Calculated properties

[r2SCAN+rVV10] SiMe3(OH) adsorbed on bare Ru(0001), molecular adsorbate, areal density 0.99 nm⁻²: shortest interfacial O-Ru bond, adsorbate O to substrate Ru = 2.22 Å, largest change in Si-O bond length on adsorption = 0.042 Å, largest change in Si-C bond length on adsorption = -0.012 Å
[rev-vdW-DF2] RuCpEt(CO)2 adsorbed on bare RuO2(110), molecular adsorbate, areal density 0.85 nm⁻²: shortest interfacial O-Ru bond, adsorbate O to substrate Ru = 2.26 Å